Calculated properties

CoNi4Cu3 (space group Cmmm) was studied in DFT-HSE06 (remark: doubtful: it relaxed to a cell whose proportions differ from the given one's by over 8%), where its calculated Eg equals 0.00 eV. Within RPA@PBEsol, iron palladium (FePd) (space group #51) (remark: doubtful: it includes the strain energy of another functional's geometry) is found to have a formation energy from the elements of -0.15 eV per atom. Within DFT-PBEsol, Mg₂TaN₃ (space group #15) is found to have a formation energy from the elements of -1.22 eV per atom. Ca₂Li₄Zn₃Ga (space group #115) was studied in DFT-r2SCAN, where its cell volume per atom equals 20.5 Å^3/atom.